Computed values

AM05 run on Ba4S3O (P-43m) (remark: doubtful) finished: hole mass (harmonic mean over directions) = 2.406 m_e
r²SCAN run on Al3Ca4GaO10 (Cm, #8) (remark: doubtful) finished: hole mass (harmonic mean over directions) = 1.297 m_e
BEEF-vdW run on Ca2I6Mn (R-3, #148) (remark: doubtful) finished: hole mass (harmonic mean over directions) = 3.061 m_e
r²SCAN run on HgKS (C2/m, #12) finished: hole mass (harmonic mean over directions) = 1.561 m_e
optB88-vdW run on Cu2HfS3 (P21/m) finished: hole mass (harmonic mean over directions) = 0.530 m_e
r²SCAN-L run on BiO4Sc (P2/c, #13) (remark: doubtful) finished: hole mass (harmonic mean over directions) = 2.321 m_e
LDA run on Al2BaSe2Te2 (Cccm, #66) finished: hole mass (harmonic mean over directions) = 0.612 m_e
WC run on ClHK2O (P21/m, #11) (remark: doubtful) finished: hole mass (harmonic mean over directions) = 3.247 m_e
r²SCAN+D3(BJ)+SOC run on BiCaI6K (P312, #149) finished: hole mass (harmonic mean over directions) = 4.025 m_e
HSE06 run on AsGaIn5NP4 (R3, #146) finished: hole mass (harmonic mean over directions) = 0.195 m_e, energy of mixing from In6NP4As and Ga6NP4As in the R3 structure = -15.99 meV/atom
r²SCAN run on Br2HfI4Tl2 (C2/m, #12) finished: hole mass (harmonic mean over directions) = 1.240 m_e
BEEF-vdW run on CuOSSc (R-3m, #166) finished: hole mass (harmonic mean over directions) = 0.932 m_e
PBEsol run on Cd3PbSe2Te2 (Pmm2, #25) (remark: doubtful) finished: hole mass (harmonic mean over directions) = 0.774 m_e
r²SCAN run on gallium sesquiselenide (C2/m, #12), 2D sheet, 2 layers finished: hole mass (harmonic mean over directions) = 0.383 m_e
LDA run on MgHgTe2 (I-42d) finished: hole mass (harmonic mean over directions) = 0.160 m_e
PBEsol run on LaPbSbO6 (P312) (remark: doubtful) finished: hole mass (harmonic mean over directions) = 2.193 m_e
r²SCAN run on BiS6Sc3 (P21/m, #11) finished: hole mass (harmonic mean over directions) = 0.759 m_e
r²SCAN run on Li6NbO8Ta (P-1, #2) finished: hole mass (harmonic mean over directions) = 1.311 m_e
rVV10 run on AsSe2 (C2, #5) finished: hole mass (harmonic mean over directions) = 0.370 m_e
PBEsol run on Ag3InO8P2 (C2/m, #12) (remark: doubtful) finished: hole mass (harmonic mean over directions) = 5.052 m_e
r²SCAN+D3(BJ)-ATM run on Ca2O12Pd2SeTe (C2, #5) (remark: doubtful) finished: hole mass (harmonic mean over directions) = 4.693 m_e
HLE17 run on FeO6RuSr (P312, #149) (remark: doubtful) finished: hole mass (harmonic mean over directions) = 1.416 m_e, largest spin moment on one atom = 2.585 μB
SOGGA run on Al2Cu4GaInO8 (C2/m, #12) finished: hole mass (harmonic mean over directions) = 1.069 m_e
PBEsol run on O8Pb5Sn (P2/m, #10) finished: hole mass (harmonic mean over directions) = 0.414 m_e, median energy of the optical transitions = 5.196 eV, energy of mixing from Pb3O4 and Sn3O4 in the Pbam structure = -97.91 meV/atom
optB88-vdW run on HfS6SnZr (R3, #146) finished: hole mass (harmonic mean over directions) = 0.946 m_e
r²SCAN+rVV10 run on GaInSeTe (P63mc, #186) finished: hole mass (harmonic mean over directions) = 0.226 m_e
r²SCAN+D3(BJ) run on MgBeSn2As4 (I-4) finished: hole mass (harmonic mean over directions) = 0.183 m_e
HSE06 run on ordered SrSe0.25Te0.75 (Cmmm, #65) finished: hole mass (harmonic mean over directions) = 0.379 m_e
rev-vdW-DF2 run on InSSb (Pm, #6) finished: hole mass (harmonic mean over directions) = 0.702 m_e
PBEsol run on HfSn2GeO8 (Cmmm) finished: hole mass (harmonic mean over directions) = 1.671 m_e, shear modulus (Hill average) = 99.93 GPa, Young's modulus (Hill average) = 257.9 GPa, Poisson's ratio (Hill average) = 0.290, longitudinal speed of sound in a polycrystal = 6.771 km/s
PBEsol run on LaY3Hf2Zr2O14 (C2/m) (remark: doubtful) finished: hole mass (harmonic mean over directions) = 0.799 m_e
PBEsol run on Ca2Pb3SnSr2Te8 (C2/m, #12) finished: hole mass (harmonic mean over directions) = 0.281 m_e, energy of mixing from SrCaSn2Te4 and SrCaPb2Te4 in the P2/m structure = -1.096 meV/atom